Computed values

At the PBE0-D3(BJ) level, the gas-phase reaction Si5H12 + H2O → Si(SiH3)3(OH) + SiH4 shows a size of the imaginary frequency along the reaction coordinate at the transition state of 354 cm⁻¹, a R_TS(O-H) for bond breaking of 1.048 angstrom, a TS Si-Si distance (bond cleaved) of 2.890 angstrom, a d(Si-H) of the forming bond in the transition state of 2.104 angstrom and a d(Si-O) of the forming bond in the transition state of 1.883 angstrom.

According to PBE0-D3(BJ), the gas-phase reaction SiH2(NMe2)2 → SiH3(NMe2) + MeN=CH2 has a size of the imaginary frequency along the reaction coordinate at the transition state of 799 cm⁻¹, a R_TS(C-H) for bond breaking of 1.673 angstrom, a R_TS(Si-N) for bond breaking of 2.027 angstrom and a d(Si-H) of the forming bond in the transition state of 1.641 angstrom.

According to PBE0-D3(BJ), the gas-phase reaction Co(MeCp)(chd) + H2 → CoH(chd) + MeCpH (chd: 1,3-cyclohexadiene) has a size of the imaginary frequency along the reaction coordinate at the transition state of 981 cm⁻¹, a TS H-H distance (bond cleaved) of 1.355 angstrom, a R_TS(Co-C) for bond breaking of 2.215 angstrom, a d(C-H) of the forming bond in the transition state of 1.451 angstrom and a d(Co-H) of the forming bond in the transition state of 1.493 angstrom.

At the PBE0-D3(BJ) level, the gas-phase reaction Ti(C5Me5)(OtBu)3 → Ti(C5Me5)(OH)(OtBu)2 + Me2C=CH2 shows a size of the imaginary frequency along the reaction coordinate at the transition state of 992 cm⁻¹, a R_TS(C-H) for bond breaking of 1.195 angstrom, a R_TS(O-C) for bond breaking of 2.328 angstrom and a d(O-H) of the forming bond in the transition state of 1.542 angstrom.

According to PBE0-D3(BJ), the gas-phase reaction Sn(NEt2)4 → SnH(NEt2)3 + EtN=CHMe has a size of the imaginary frequency along the reaction coordinate at the transition state of 760 cm⁻¹, a R_TS(C-H) for bond breaking of 1.783 angstrom, a R_TS(Sn-N) for bond breaking of 2.227 angstrom and a d(Sn-H) of the forming bond in the transition state of 1.987 angstrom.

At the PBE0-D3(BJ) level, the gas-phase reaction ZnMeEt → ZnHMe + C2H4 shows a size of the imaginary frequency along the reaction coordinate at the transition state of 770 cm⁻¹, a R_TS(C-H) for bond breaking of 1.672 angstrom, a R_TS(Zn-C) for bond breaking of 2.102 angstrom and a d(Zn-H) of the forming bond in the transition state of 1.663 angstrom.

At the PBE0-D3(BJ) level, the gas-phase reaction GeH4 → GeH2 + H2 shows a size of the imaginary frequency along the reaction coordinate at the transition state of 1206 cm⁻¹, a shortest Ge-H distance in the transition state (breaking bond) of 1.559 Å, a longest Ge-H distance in the transition state (breaking bond) of 1.703 Å and an internuclear distance of the partially formed H-H bond in the activated complex of 1.263 angstrom.

According to PBE0-D3(BJ), the gas-phase reaction Mg(dmap)2 + H2O → Mg(OH)(dmap) + Hdmap (dmap: 1-dimethylamino-2-propoxo) has a size of the imaginary frequency along the reaction coordinate at the transition state of 605 cm⁻¹, a R_TS(O-H) for bond breaking of 1.167 angstrom, a R_TS(Mg-O) for bond breaking of 2.085 angstrom, a d(O-H) of the forming bond in the transition state of 1.262 angstrom and a d(Mg-O) of the forming bond in the transition state of 2.027 angstrom.